Task: estimate the r2SCAN result for orthorhombic Nb3CAs (#63) (on the lattice of V3CAs).
Answer: electronic DOS in a window of about ±0.2 eV centered on the Fermi energy 0.414 states/eV per atom, Voigt–Reuss–Hill shear modulus 156.0 GPa, VRH Young's modulus 423.2 GPa, Hill-averaged Poisson ratio 0.356, aggregate compressional wave velocity VP 8.306 km s⁻¹ and polycrystalline transverse sound velocity 3.923 km s⁻¹